DFT results

DFT (r2SCAN) gives cleavage through a sheet of Ti on Cu sites in the (111) plane of Cu (space group Fm-3m) (4.52 Ti per nm² or 1 per 4 primitive cells of the plane, neutral cell, cut between atomic planes 2.06 Å apart) (remark: not checked against measurements) an ideal work of separation to form two relaxed surfaces of 3.05 J/m².

optB88-vdW//r2SCAN+rVV10 predicts that TiI4 adsorbed on pristine Ru(0001) (1.01 nm² cell) (remark: not checked against measurements) has a ΔE_ads for the molecularly adsorbed state (negative = stable) of -4.67 eV.

hybrid DFT (HSE06) predicts that the vacancy-Mg pair (VO–MgHf) in monoclinic hafnia (charge +1, spin 1/2, on the O site with 3 Hf at a mean 2.08 Å, about C1 symmetry, nucleus: Hf with 7 O at 2.08 to 2.29 Å, 3.88 Å from the atom with the most spin) (remark: this charge is never the stable one; the isotropic part lacks core polarization) has a smallest-magnitude principal value of the ¹⁷⁷Hf hyperfine tensor of -2.06 MHz, an intermediate-magnitude principal value of the ¹⁷⁷Hf hyperfine tensor of -2.15 MHz and a largest-magnitude principal value of the ¹⁷⁷Hf hyperfine tensor of -2.27 MHz.

DFT-PBEsol predicts that Au3Cd (space group Pm-3m) (r2SCAN structure) has a ⟨vF⟩ of 12.5 ×10⁵ m/s.

r2SCAN-D4//ωB97X-D3(BJ) gives the gas-phase dissociation HOCH2CH2OH → HOCH2CH2O + H (parent molecule: ethylene glycol) (remark: not checked against measurements) a bond dissociation energy at 0 K of 4.17 eV.

r2SCAN-D4//PBE0-D3(BJ) gives the gas-phase reaction Nb(NtBu)I3 → Nb(NtBu)I2 + I (remark: not checked against measurements) a bond dissociation enthalpy at 298 K of 309.3 kJ/mol.

harmonic transition-state theory on rev-vdW-DF2 gives the reaction CCCHCCF* → CCCHCC* + F* on Al-terminated θ-CuAl2(001) (remark: this method missed its lab check on barriers) a log10(kf/s⁻¹) at 200 °C of 9.0, a log10(kf/s⁻¹) at 300 °C of 9.6, a log10(kf/s⁻¹) at 400 °C of 10.1 and a log₁₀(k_−1/s⁻¹), reverse step, per site with θ = 1 for each reacting adsorbate, T = 300 °C of -3.8.

ωB97M-V//ωB97X-D3(BJ) gives dissociative electron attachment to gas-phase AsO(OH)₂ yielding O⁻ and As(OH)₂ (remark: not checked against measurements) a thermochemical threshold at 0 K of 2.05 eV.

r2SCAN-D4//ωB97X-D3(BJ) gives dissociative electron attachment to gas-phase HfH₃Cl yielding Cl⁻ and HfH₃ (remark: not checked against measurements) a thermochemical threshold at 0 K of 2.04 eV.

transition-state theory on HSE06-D3(BJ)//r2SCAN+rVV10 gives the reaction MoO2Cl2 → MoO2Cl* + Cl* (dissociative adsorption) on bare InP(110) surface (1.47 nm² cell) (remark: r2SCAN+rVV10 missed its lab check on barriers) a lg(k/s⁻¹), adsorbed state → TS, at 100 °C of 11.7, a lg(k/s⁻¹), adsorbed state → TS, at 200 °C of 11.8, a lg(k/s⁻¹), adsorbed state → TS, at 300 °C of 11.9 and a lg(k/s⁻¹), adsorbed state → TS, at 400 °C of 12.0.

r2SCAN+rVV10 gives the etch step (*N)SiF3 + HF(g) + NH3(g) → *NH + NH3(g) + SiF4(g) (HF breaking the last Si-N back bond, with NH3 as the proton's relay; once the site has reacted with 2 HF; the site also has a dative bond to *NH2) on amorphous Si₃N₄ slab bearing 4.3 NH₂ and 4.3 NH per square nanometer of surface (at the Si that starts bonded to F at 1.61, F at 1.61, F at 1.63, N at 1.73 and N at 2.15 Å, whose 1.73 Å bond breaks, 1.16 nm² cell) (remark: its edge-sharing tetrahedra may be unusually reactive; one patch of a glass that a learned potential made; one site of one small amorphous model; the surface is metastable, as it has a lower form) a d(N–H) of the new bond in the product of 1.02 Å.

r2SCAN-D4//ωB97X-D3(BJ) gives gaseous Rh(NH3) (name: amminerhodium) (remark: not checked against measurements; more diffuse functions might bind the anion more; the ion is at best metastable; a dipole-bound anion wouldn't show in this basis) an adiabatic EA of 0.41 eV.

HISS gives substitutional P on the O site (PO) in α-quartz silica (net spin 1 μB at charge +4 and 0 μB at charge +3, in a metastable form at charge +4) (remark: it has rearranged away from the named sites; one charge is never the lowest (negative U); an unsure charge correction; such values missed their lab check) an Eem^vert (e⁻ capture, initial q = +4) of 4.80 eV and a vertical hole photoionization energy of the defect in charge state +4 of 4.17 eV.

rev-vdW-DF2 gives the elementary step NiI* → Ni* + I* on the (110) surface of NiAl with mixed Al/Ni termination (remark: this method puts whole depositions too far uphill) a ΔEr (each adsorbed species calculated separately) of 0.18 eV.

HSE06 on r2SCAN geometries gives substitutional B on the C site at the 30° Shockley partial dislocation in carbon (space group Fd3̄m) (Burgers vector 1/6⟨112⟩, line along ⟨110⟩, glide plane (111), core structure: glide set, with its core atoms paired along the line, one defect per 10.1 Å of line) (remark: the same calculation in r2SCAN missed its lab check in Si) a binding energy to the dislocation in charge state -1 (positive = attractive) of 0.56 eV.

r2SCAN on r2SCAN+rVV10 geometries predicts that the 6-cation-layer CeO₂(100) slab (fluorite, Fm-3m) in vacuum (bare) (remark: not checked against measurements) has a γ_surf (mean of both faces) of 1.67 J/m², an energy relative to the bulk cubic (fluorite, Fm-3m) phase of 512.7 meV per cation and an absolute value of the vacuum-level discontinuity across the film of 0.00 eV.